First-principles data

[the study of adsorption in HSE06 (starting from r2SCAN's structures)] Cr1 Li1 Mn1 O4 (P4122, no. 91), (110) surface plane, slab: large: adsorption energy of OH by HSE06 = 0.86 eV
[r²SCAN] Cu1 Li12 S32 Sb4 Zn16 (P2, no. 3), NM calculation: formation energy = -0.91 eV/atom
[r²SCAN] Ti4Os5Ge (P21/m), (001) surface: surface energy = 2.94 J/m2
[r²SCAN] Al2 Dy1 La1 O6 (Pmn21, no. 31): bulk modulus = 202 GPa
[r²SCAN] C1 Pt2 W2 (P-3m1, no. 164): density = 18.39 g/cm³, energy above competing phases = 268 meV/atom, cohesive energy = 6.99 eV/atom, states at Fermi level = 0.47 per eV per atom
[r²SCAN] calcium chromate(V) (R-3c, no. 167): magnetic moment = 0.15 μB/atom
[r2SCAN+rVV10] Be2 N3 P1 (Imm2, no. 44): magnetic moment = 0.00 μB/atom
[r²SCAN] Hf3 La1 N8 Y3 (Cmc21, no. 36): density = 8.43 g/cm³, energy above competing phases = 21 meV/atom, cohesive energy = 6.81 eV/atom